{"compound": "wurtzite ZnO", "space_group": "P63mc", "system": "vacancy of Zn, charge +1, spin 3/2, about C3v symmetry, nucleus: Zn with 4 O at 1.96 to 1.98 Å, 4.84 Å from the atom with the most spin, mean of 6 alike", "method": "PBEsol on HSE06 geometries", "remark": "the isotropic part lacks core polarization", "isotropic ⁶⁷Zn hyperfine coupling a [MHz]": -1.34, "axial ⁶⁷Zn hyperfine coupling b (A∥ = a + 2b) [MHz]": 0.11}
{"compound": "monoclinic InGaZnO4", "space_group": "P2/m, #10", "system": "Os incorporated on the Ga sublattice (Os_Ga), Ga and Zn ordered in rows, charge +2, spin 1/2, about Cs symmetry, nucleus: Zn with 4 O at 1.92 to 2.05 Å, 3.26 Å from the atom with the most spin, mean of 2 alike", "method": "r2SCAN on HSE06 geometries", "remark": "the isotropic part lacks core polarization", "isotropic ⁶⁷Zn hyperfine coupling a [MHz]": 8.48, "axial ⁶⁷Zn hyperfine coupling b (A∥ = a + 2b) [MHz]": 0.41}